DFT results

Formula	Symmetry	Method	E$_{form}$ [eV per atom]
trigonal Hf$_{2}$Nb	P$\bar{3}$m1, no. 164	DFT (r2SCAN)	0.12
orthorhombic ordered GeAs$_{1.5}$P$_{0.5}$	Pmm2, no. 25	hybrid DFT (HSE06)	-0.03
rhombohedral AlGeSe$_{3}$	R$\bar{3}$, no. 148	rev-vdW-DF2	-0.55
orthorhombic Mn$_{5}$Pt$_{7}$	Pmmm, no. 47	DFT (r2SCAN)	-0.62